Simulation summary

magnesium cadmium zinc telluride MgCd$_{2}$ZnTe$_{4}$ [I$\bar{4}$], spin-unpolarized by r2SCAN+rVV10 => theoretical density 5.26 g/cm³, atomization energy per atom 2.66 eV per atom
Tm-Cu-Al compound TmCuAl [P$\bar{6}$2m] by DFT (r2SCAN) => E$_{form}$ -0.52 eV per atom
Al$_{5}$As$_{3}$Se$_{3}$ [Cm] by hybrid DFT (HSE06) => calculated minimum direct energy gap 2.18 eV
Mn3PtO8 [R-3m] by r2SCAN+U+rVV10 => E$_{form}$ -1.47 eV per atom
mercury(II) bromide iodide [Cmc2$_{1}$], (001)-oriented surface by r2SCAN+rVV10 => E$_{surf}$ 0.11 J m⁻²
indium gallium aluminum arsenide InGa$_{16}$Al$_{15}$As$_{32}$ [I$\bar{4}$2m], (102)-oriented surface by DFT (r2SCAN) => E$_{surf}$ 0.98 J m⁻²
Ta2W3Mo2 [R-3m] by DFT (r2SCAN) => theoretical density 16.08 g/cm³, signed distance to the hull of all other phases (positive above) 12 meV/atom, atomization energy per atom 7.43 eV per atom, DOS(E$_{F}$) 0.39 per eV per atom
iridium pernitride [P2$_{1}$/c], C at an interstitial site ($\mathrm{C_{i}}$) by DFT (r2SCAN) (remark: with the framework broken) => E$_{bind}$ (single C interstitial) -4.27 eV
MnCo3Ge2 [P-3m1] by DFT (r2SCAN) => K$_{0}$ 193 GPa
zirconium monochloride [R$\bar{3}$m] by r2SCAN+rVV10 => K$_{0}$ 43 GPa
Nd-Ni-Al compound NdNiAl$_{4}$ [Cmcm] by DFT (r2SCAN) => K$_{0}$ 94 GPa
CrICl$_{2}$ [C2/m] by r2SCAN+U+rVV10 => modulus of rigidity 13 GPa, E 32 GPa
strontium cadmium oxide Sr$_{3}$CdO$_{4}$ [Cmmm] by r2SCAN+rVV10 => total magnetic moment per atom 0.00 μ_B/atom
orthorhombic CaVO3 [Pnma], (100) surface by DFT (r2SCAN) => work function 4.08 eV
HfVGe [P4/nmm] by r2SCAN+rVV10 => E$_{form}$ -0.72 eV per atom
BaSr$_{2}$(PO$_{4}$)$_{2}$ [R$\bar{3}$m], (01$\bar{1}$8)-oriented surface by DFT (r2SCAN) => E$_{surf}$ 0.71 J m⁻²
tantalum rhodium phosphide TaRhP [Pnma] by DFT (r2SCAN) => E$_{form}$ -0.86 eV per atom
silver copper sulfide [Pnma] by DFT (r2SCAN) => theoretical density 6.33 g/cm³, signed distance to the hull of all other phases (positive above) 17 meV/atom, atomization energy per atom 3.42 eV per atom [lab value: AgCuS (stromeyerite, Cmcm): density 6.33 g/cm³ (calculated from X-ray cell)]
VCoAs [Pnma] by DFT (r2SCAN) => calculated minimum direct energy gap 0.37 eV
Zr$_{3}$GeN [Cmcm] by DFT (r2SCAN) => mean specific surface energy of the Wulff polyhedron 1.88 J m⁻², Wulff area ratio A$_{hkl}$/A$_{total}$ for the dominant form 44 %, ECS flatness 1.01, particle elongation (Gibbs–Wulff construction) 1.19, particle sphericity from the Wulff construction 0.93, formation energy of a 5-nanometer particle -1.047 eV per atom
ThFe$_{2}$SiC [Cmcm], spin-unpolarized by r2SCAN+rVV10 => theoretical density 9.20 g/cm³, atomization energy per atom 6.08 eV per atom, DOS(E$_{F}$) 0.565 per eV per atom
barium lanthanum bismuth oxide Ba$_{2}$LaBiO$_{6}$ [C2/m], (010)-oriented surface by r2SCAN+rVV10 => E$_{surf}$ 1.07 J m⁻²
Cu2CdGeS4 [I-42m] by the study of doping limits (r2SCAN+rVV10, against HSE06's band edges) => depth of the n-type pinning level below the bottom of the conduction band 0.593 eV, E$_{pin}$(p-type) − E$_{VBM}$ 0.14 eV
LaNiGa2 [Cmmm], (010) surface, slab: large by DFT (r2SCAN) => ΔE_CO* (r2SCAN) -0.845 eV